Formula	Space group	System	Theory	Result
β-Ga$_{2}$O$_{3}$	-	Li substitutional on Ga adjacent to a Si substitutional on Ga, charge 0, spin 1/2, on the Ga site with 4 O at a mean 1.84 Å and the Ga site with 4 O at a mean 1.84 Å, about C1 symmetry, nucleus: Ga with 6 O at 1.93 to 2.08 Å, 2.01 Å from the atom with the most spin	hybrid DFT (HSE06)	⁶⁹Ga quadrupolar coupling constant C$_{Q}$ 10.5 MHz; η 0.88; atomic spin population (Voronoi partitioning) -0.006 electrons; integrated s spin density inside the atomic PAW sphere -0.004 electrons; site-projected net spin of p character (PAW sphere) -0.007 electrons
wurtzite GaN	P6$_{3}$mc, No. 186	Cd substitutional on Ga adjacent to a Si substitutional on Ga, charge +1, spin 1/2, about C1 symmetry, nucleus: Ga with 4 N at 1.92 to 1.99 Å, 1.95 Å from the atom with the most spin	DD-PBE0 on HSE06 geometries	⁶⁹Ga quadrupolar coupling constant C$_{Q}$ -15.0 MHz; atomic spin population (Voronoi partitioning) -0.004 electrons